DFT results

| formula | system | method | remark | result |
|---|---|---|---|---|
| Si(100)-(2×1), with one H on each dimer atom, carrying the product of MoO2Br2 → MoOBr2(H)* + O* (with what it took from the surface in brackets) | reaction MoHOBr2* + H2 → MoH2Br2(OH)*, 1.18 nm² cell | optB88-vdW//r²SCAN+rVV10 | not checked against measurements; a higher saddle may lie on the way | transition-state energy relative to the adsorbed state 1.58 eV; transition-state energy relative to the separated reactants 1.50 eV |
| amorphous SiO$_2$ surface with an OH density of 4.1 nm⁻² | reaction SiMe3(NHSiMe3) → hmds* + H* (by N-H scission, opening one of the surface's Si-O bonds; SiMe3(NHSiMe3) = hexamethyldisilazane), 1.45 nm² cell | optB88-vdW//r²SCAN+rVV10 | r2SCAN+rVV10 missed its lab check on barriers; one patch of a glass that a learned potential made; the adsorbed and transition states count from slightly different forms of the surface; the slab has a lower form | transition-state energy relative to the adsorbed state 1.21 eV |